First-principles data

With LDA, we obtain for BeNaP (P-6m2) a cell volume per atom of 16.5 Å³/atom.
With r2SCAN, we obtain for CsLiSeO4 (F-43m) a cell volume per atom of 19.2 Å³/atom.
Calculations on TiRuIr6 (P4/mmm) with HISS yield a cell volume per atom of 13.8 Å³/atom.
Calculations on Ca2Se3Sn (P-3m1) with WC yield a cell volume per atom of 26.0 Å³/atom.